Simulation summary

Compound & Symmetry & Method & Remark & Phonon-limited resistivity at 673 K (xx, along a) [μΩ cm] & Phonon-limited resistivity at 673 K (yy, along b) [μΩ cm] & Phonon-limited resistivity at 673 K (zz) [μΩ cm] & Phonon-limited resistivity at 673 K (xz) [μΩ cm] & Phonon-limited resistivity at 673 K (averaged over directions) [μΩ cm] \\
\hline
Ni3Sn4 & C2/m & r2SCAN + spin-orbit coupling + Boltzmann transport & the same calculation in r2SCAN missed its lab check & 50.1 & 22.3 & 41.1 & 14.7 & 31.8 \\